| compound | space group | system | method | surface energy γ [J/m²] |
|---|---|---|---|---|
| MgCdZn2O4 (010) | Amm2 | thickness t = 4.0 Å | DFT (PBE) | 2.41 |